Calculated properties

HSE06 hybrid DFT gives PbSiP2 (space group P3m1) a theoretical direct band gap of 1.700 eV.

DFT (PBEsol) predicts that YInGeSiO7 (space group P1) (+2% (001) biaxial strain, out-of-plane dimension fixed) has an electron effective mass of 0.39 m_e.